Simulation summary

[r2SCAN molecular dynamics] Si3N4, recoiling N atom, β-Si3N4 structure, off the threefold axes, bonded to 3 Si, 182-atom cell at 0 K, kicked along [-0.28 -0.4 0.68 1], 27° from pointing at a bonded neighbour, on a line that passes 0.5 Å from the N atom 2.8 Å ahead, one trajectory after a recoil of 27.1 eV: final N_vac(N) = 1, final N_vac(Si) = 0.00, final count of defect atoms (interstitials + shifted atoms + antisites) = 3, number of same-species replacements = 0.00, final displacement of the primary knock-on atom = 4.8 Å
[CCSD(T)//ωB97X-D3(BJ)] dissociative electron attachment to gas-phase InH3(NH3) producing InH3⁻ and NH3 (remark: not checked against measurements): thermodynamic threshold (T = 0 K) = 0.17 eV
[ωB97M-V/SMD//B3LYP-D4 with no outer waters] aqueous conversion of [Bi(C2H8NO)(OH)(H2O)5]³⁺ (distorted pentagonal bipyramidal, singlet, ligand bound by 1 alcohol OH, protonated at amine N and coordinated alcohol O) to [Bi(C2H8NO)(OH)(H2O)4]³⁺ (pentagonal pyramidal, singlet, ligand bound by 1 alcohol OH, protonated at amine N and coordinated alcohol O), balanced by liquid water; ligand, in any protonation state: ethanolamine (remark: not checked against measurements): standard Gibbs energy change at 25 °C = -6.9 kJ mol⁻¹
[harmonic transition-state theory on rev-vdW-DF2] C2H5* → CH3* + CH2* on the Sc/Si-terminated ScSi(010) surface (lattice parameters c < a < b) (remark: this method missed its lab check on barriers; the program warned about an electronic state): log10 of the site-normalized backward rate constant in s⁻¹ at unit coverages, 300 °C = 0.0
[HSE06] interstitial H near the interface of Al2O3 on As-terminated In0.5Ga0.5As(001), Al2O3/In0.5Ga0.5As(001) interface 2, lower As-terminated In0.5Ga0.5As face, 1.3 Å away on the In0.5Ga0.5As side, coordinated by 1 As (q = +1) or 1 As (q = -1) (remark: one site in one model; one charge is only metastable; a charge may be bound only by the small cell; this method missed its lab check; includes rebonding): vertical transition level relative to the valence band maximum of In0.5Ga0.5As, q = 0 → +1 = 0.08 eV, reorganisation energy released in charge state +1 after vertical charge transition from 0 = 0.69 eV, ΔQ = (Σ m_i ΔR_i²)^½ between charge states +1 and 0 = 17.6 amu^½ Å
[r2SCAN+rVV10] a-SiCN:H with 39 at.% H (modeled as Si36N22C28H54), reaction Si-CH3 + H2O → Si-OH + CH4 of one molecule with one Si-CH3 bond, prior to cleavage of a single 1.87 Å Si–C bond chosen for a low-lying transition state, molecule next to it, target Si bearing 2 N and 2 C, departing C bearing 3 H and 1 Si at 109°, 110° and 114° to that bond (remark: the glass is a bond-switching model): net Bader charge of the silicon atom under attack = 2.90 e, Bader charge on the leaving C atom = -0.74 e, Bader charge of the oxygen from the molecule = -1.27 e, Bader charge of the transferred hydrogen = 0.63 e
[r2SCAN+rVV10//rev-vdW-DF2] the reaction Mo(CH3C(CH2)(CH3)N)* → Mo* + CH3C(CH2)(CH3)N* on Mo(111) (remark: the same calculation in rev-vdW-DF2 missed its lab check): E_a from the adsorbed reactant = 0.92 eV
[B2GP-PLYP-D3(BJ)//ωB97X-D3(BJ)] the gas-phase dissociation IrCl2(NH2) → IrCl2 + NH2 (remark: not checked against measurements): BDE(0 K) = 2.86 eV
[r2SCAN on rescaled PBEsol geometries] Co (P63/mmc), brittle cleavage along a (0001) sheet of Zr solutes occupying Co lattice sites, zirconium sheet concentration 4.78/nm², equivalent to 1 in every 4 primitive planar cells, neutral supercell, split at an interlayer distance of 1.98 Å (remark: not checked against measurements): rigid ΔW_sep per Zr atom (doped minus pure crystal) = -0.39 eV, critical cleavage stress σ_c for rigid separation, estimated at the PBEsol peak-stress opening = 30.1 GPa, relative shift of the maximum traction from the pure-crystal value, estimated at the opening of maximum traction in PBEsol = -13.4 %
[optB88-vdW//r2SCAN+rVV10] bare (110) face of tungsten, reaction Hf(NMe2)4 → Hf(NMe2)3* + NMe2* (Hf(NMe2)4 = tetrakis(dimethylamido)hafnium) at a full inhibitor layer of HCOOH (bound by HCOOH → CHO2* + ½ H2; 7.4 per nm²), 1.48 nm² surface unit cell (remark: not checked against measurements; from a constrained structure, not a true saddle; the inhibitors move aside, over an unknown barrier): apparent barrier (transition state vs. separated reactants) = 2.46 eV, E_TS − E_IS, with the adsorbed state as initial state (IS) = 3.74 eV, change in transition-state energy due to the inhibitor (inhibited − uninhibited, most favorable site on each) = 5.42 eV
[rev-vdW-DF2 on r2SCAN+rVV10 geometries] one Ti atom on free-standing pristine monolayer InSe (remark: not checked against measurements; a trap on the path costs more to leave; the highest hop lies on one face, not in the crossing; assumes that the spin changes freely): energy barrier for passing through the monolayer from the landing site = 0.02 eV
[PBEsol (partly with r2SCAN force constants) + T-matrix and Boltzmann transport] zinc-blende GaAs (F-43m), Li interstitial, defect charge +1, conc. 1E20 cm-3, temp. 300 K, relaxation-time approx., w/o free-carrier scattering (remark: the same calculation in r2SCAN missed its lab check on dopants that give free carriers; the defect's scattering is probably a little low): phonon frequency at 50% thermal conductivity accumulation = 1.5 THz, phonon mean free path at 50% cumulative thermal conductivity = 260 nm
[r2SCAN+rVV10] P21/c ZrO2 with 6.25% of the cations replaced by Sc, charge-balanced by O vacancies at 1.56% site concentration, film constrained in plane to the (111) net of the polar phase, biaxially strained by +3%, own lowest-energy orientation, alloy modeled by one Zr30Sc2O63 SQS (remark: not checked against measurements; the polar phase is strongly distorted): relative energy with respect to the ferroelectric Pca2_1 film = -35.8 meV per formula unit
[ωB97M(2) with measured sublimation enthalpies and rev-vdW-DF2's formation energy of the solid] reaction Ti(N(CH3)2)2Cl2(g) + Al(CH3)3(g) + 3/2 H2(g) → TiAl(s) + 2 CH3NCH2(g) + 3 CH4(g) + 2 HCl(g) (remark: the same calculation in ωB97M-V missed its lab check): Δ_rH(298 K) = 2.94 eV
[HSE06 on r2SCAN geometries] amorphous ternary oxide containing indium and gallium in a mole ratio of 1 to 1, In atom (neighbours O at 2.07, 2.10, 2.12, 2.22, 2.33 and 2.40 Å; nearest metal Ga at 2.98 Å; 5.49 Å from the defect) at an O vacancy (charge +1; the missing O was bonded to 2 In and 1 Ga; nearest metals In at 2.0 Å, In at 3.0 Å, Ga at 3.1 Å, Ga at 3.2 Å and Ga at 3.3 Å) (remark: not checked against measurements; a learned potential made the glass; this method's Ga and In couplings were 30 to 70% too small in two measured radicals; the isotropic part lacks core polarization; this form is never the stable one in HSE06): A_iso(¹¹⁵In) = 51.7 MHz, principal value of A(¹¹⁵In) with the smallest magnitude = 50.0 MHz, ¹¹⁵In HFCC (intermediate-magnitude principal component) = 50.4 MHz, ¹¹⁵In hyperfine interaction along the principal axis of strongest coupling = 54.8 MHz
[r2SCAN+rVV10] H-passivated Si(100)-2×1 with each dimer atom bonded to one H, reaction Si-H* + SiMe3(NMe2) → Si-SiMe3* + HNMe2 (SiMe3(NMe2) = (dimethylamino)trimethylsilane), 1.18 nm² surface unit cell: d_TS(H–N) of the bond formed in the reaction = 1.02 Å, Si-Si separation at the saddle point (bond formed in the reaction) = 2.81 Å, d_TS(Si–H) of the bond cleaved in the reaction = 2.41 Å, d_TS(Si–N) of the bond cleaved in the reaction = 2.06 Å, TS imaginary frequency (lower bound) = 51 cm-1, ZPE(TS) − ZPE(separated reactants) = 0.18 eV
[r2SCAN-D4//ωB97X-D3(BJ)] gaseous Hf(SH), name: (sulfanyl)hafnium (remark: not checked against measurements): vertical detachment energy of the rearranged anion = 1.80 eV
[ωB97M-V//r2SCAN+rVV10 with a CCSD(T) cluster correction] a-SiO2 with 4.1 OH/nm², reaction O-SiCl3* + H2O → O-SiCl2(OH)* + HCl (co-reactant's ligand exchange; following O-H* + SiCl4 → O-SiCl3* + HCl; the grafted Si is bonded to one O of the surface), surface cell area 1.45 nm² (remark: not checked against measurements; one patch of a glass that a learned potential made): adsorption energy prior to reaction, negative for binding = -0.51 eV, reaction energy with both reactants and products at infinite separation = -0.18 eV, reaction energy from separated reactants to adsorbed products, before desorption = -0.49 eV, energy needed to release the adsorbed product into the gas phase = 0.31 eV
[RPBE on rescaled rev-vdW-DF2 geometries] substitutional Hf at a site 2.2 Å below the Ta(110) surface (remark: the same calculation in rev-vdW-DF2 missed its lab check on pure metals): ΔE_sub (Hf from Hf(s), Ta to Ta(s)) = 0.41 eV, energy of the impurity at this site relative to the same kind of site 4.6 Å deep (negative means more stable here) = 0.00 eV
[LC-ωPBE-D3(BJ)/SMD//B3LYP-D4] Si-N hydrolysis in Si(OSiH3)2(OH)-NHSiH3 (SiON cluster model, aqueous, H3PO4-assisted), 3 extra explicit H2O, [etchant] = 1 M, associative pathway (remark: this method missed its lab check; in ωB97M-V/SMD it lies below a neighboring minimum, so is no barrier from that side): Gibbs free energy change from the isolated reactants to the second transition state (hydrogen transfer) at 25 °C = 30.5 kJ mol⁻¹, TS3 free energy vs. free reactants (Si-N bond rupture, 25 °C) = 31.5 kJ mol⁻¹
[HSE06 on r2SCAN geometries] amorphous mixed oxide of indium, gallium and zinc in the atomic proportions 2:1:1, O atom (bonded to 3 In and 1 Zn; 2.73 Å from the defect) at an O vacancy holding one H (charge +1; as H on metal; the missing O was bonded to 4 In; nearest metals In at 2.0 Å, In at 2.3 Å, In at 2.5 Å, In at 2.7 Å and In at 3.6 Å) (remark: such values missed their lab check; a learned potential made the glass): nuclear quadrupole coupling constant C_Q of ¹⁷O = 2.98 MHz
[scalar-relativistic PBE0] an isolated pair of neutral Xe and Ta atoms, lowest electronic state found, spin-unrestricted (remark: unlike r2SCAN's): number of unpaired electrons (n_α − n_β) at r = 0.5 Å = 3, number of unpaired electrons (n_α − n_β) at r = 1.8 Å = 3, number of unpaired electrons (n_α − n_β) at r = 2 Å = 3, number of unpaired electrons (n_α − n_β) at r = 2.2 Å = 3, number of unpaired electrons (n_α − n_β) at r = 2.6 Å = 3, number of unpaired electrons (n_α − n_β) at r = 2.8 Å = 3
[rev-vdW-DF2] NF3 on TiN(111) with the next N layer replaced by a full layer of O, coverage 1.08 per nm², reacted: split into NF2 (on Ti) and F (on Ti), 1 F-N bond opened (remark: not checked against measurements; an idealized termination; other products may be lower): adsorption energy with surface reaction, referenced to the gas-phase molecule (exothermic negative) = -2.69 eV
[DD-PBE0 on HSE06 geometries] beta-Ga2O3 (C2/m), Zn on Ga's site, charge 0, spin 1/2, on the Ga site with 4 O at a mean 1.84 Å, about Cs symmetry, nucleus: Ga with 6 O at 1.93 to 2.14 Å, 4.7 Å from the atom with the most spin, mean of 2 alike: ⁶⁹Ga quadrupole coupling constant = 13.0 MHz, atomic spin population (Voronoi partitioning) = 0.000 electrons